| Compound | Case | Theory | Remark | Result |
|---|---|---|---|---|
| a-InGaZnO (In:Ga:Zn = 2:1:1) | In atom (with a share of the trapped electrons; neighbours O at 2.06, 2.08 and 2.18 Å; nearest metal In at 2.81 Å; 1.26 Å from the defect) at an O vacancy (charge 0; the missing O was bonded to 2 In and 2 Zn; nearest metals In at 1.3 Å, In at 1.8 Å, Zn at 2.3 Å, Zn at 2.7 Å and Ga at 3.5 Å) | r2SCAN ΔSCF | not checked against measurements; a learned potential made the glass; includes a lasting rearrangement of the glass | core-level In 3d binding-energy shift (relative to its element's mean in the defect-free film) -0.24 eV |
| the gas-phase dissociative ionization e⁻ + BFCl2 → BCl2⁺ + F + 2 e⁻ | - | r2SCAN-D4//ωB97X-D3(BJ) | not checked against measurements | thermochemical threshold energy at 0 K 14.40 eV |
| bare Cu2O(111) | ordered monolayer of the phosphonic acid C6H7O3P (R-PO(OH)2 → RPO3H* + H*, R = phenyl, H* on a surface anion), 3.23 molecules per nm², 1 per cell | BEEF-vdW on rev-vdW-DF2 geometries | this kind of calculation missed its lab check; such changes were mostly too negative; a non-stoichiometric surface may be more stable; includes a rearrangement of the surface | change in work function on coating (the step in the vacuum level, with no band bending) -0.90 eV |
| Si22C22O33H66 supercell representing low-k OSG (SiCOH) with one terminal methyl per Si | reaction Si-O + HF → Si-F + H-O of one molecule with one Si-O bond, local geometry of one 1.63 Å bond selected for low product-state energy: target Si linked to 3 O and 1 C, outgoing O to 2 Si with a bridging angle of 135° | transition-state theory on r2SCAN+rVV10 | not checked against measurements; the glass is a bond-switching model; no tunnelling or back reaction | log10 of the prefactor in s⁻¹ (including the zero-point term, 25 °C) 12.9; log10 of the rate constant in s⁻¹ (once the molecule is beside the bond, 400 °C) 5.6; log10 of the rate per bond in s⁻¹ (in equilibrium with the gas at 1 bar, 400 °C) 0.3; log10 of the prefactor in s⁻¹ (including the zero-point term, 400 °C) 12.5; log10 of the rate constant in s⁻¹ (once the molecule is beside the bond, 900 °C) 8.4; log10 of the rate per bond in s⁻¹ (in equilibrium with the gas at 1 bar, 900 °C) 2.5 |
| the gas-phase ion-pair formation e⁻ + CH2CN → CHCN⁺ + H⁻ + e⁻ | parent molecule: cyanomethyl radical | ωB97M-V//ωB97X-D3(BJ) | not checked against measurements | thermochemical threshold energy at 0 K 14.25 eV |
| TiI4/hydroxylated anatase TiO2(001), terminal OH density 4.7 nm⁻² | 0.78 intact molecules per nm² | RPBE-D3//r2SCAN+rVV10 | not checked against measurements; the real surface's reconstruction is left out | adsorption energy (negative if bound) -0.30 eV |
| amorphous Si3N4 with 4.3×10¹⁴ cm⁻² NH2 and 4.3×10¹⁴ cm⁻² NH | reaction C5H9O2* + H* → C4H10 + CO2* at a full inhibitor layer of pivalic acid (bound by tBuCOOH + NH2* → C5H9O2* + NH3; 3.4 per nm²), simulation cell cross-section 1.16 nm² | ωB97M-V//r2SCAN+rVV10 | r2SCAN+rVV10 missed its lab check on layers' densities and losses; a higher saddle may lie on the way; an unconfirmed saddle; its edge-sharing tetrahedra may be unusually reactive; one patch of a glass that a learned potential made; the product isn't quite the equation's; the saddle may be that of another motion; the slab has a lower form | activation barrier 4.53 eV |
| adsorbed P atom on Al3Sc(111) with mixed Al–Sc termination | P areal density 1.1 nm⁻², minimum-energy site | RPBE on rescaled rev-vdW-DF2 geometries | the same calculation in rev-vdW-DF2 missed its lab check on pure metals | adsorption energy (P taken from gaseous PH3 minus 3/2 H2, negative if exothermic) -1.03 eV |